DFT results

When fluorine replacing oxygen (FO) (site 3 of 3) in triclinic copper titanium oxide CuTiO3 (P-1, No. 2) (1 in 18) is calculated with r2SCAN+D3(BJ) (remark: doubtful), the net spin moment of the cell is 0.360 μB and the largest spin moment on one atom is 0.622 μB.

When iron replacing zinc (FeZn) in orthorhombic silver zinc iodide Ag2ZnI4 (Pmn2_1, No. 31) (1 in 4) is calculated with PBEsol+SOC, the net spin moment of the cell is 3.988 μB, the largest spin moment on one atom is 3.273 μB and the largest orbital moment on one atom, in size is 0.136 μB.

When Se substituting for Cl (3-fold site) in CsBeCl3 (C2/m) (1 in 18) is calculated with SCAN+rVV10, the net spin moment of the cell is 1.001 μB and the largest spin moment on one atom is 0.538 μB.

We ran r2SCAN+D3(BJ) on phosphorus replacing sulfur (PS) in triclinic MoSCl3 (P-1, No. 2) (1 in 8) and found that its net spin moment of the cell is 7 μB and its largest spin moment on one atom is 0.762 μB.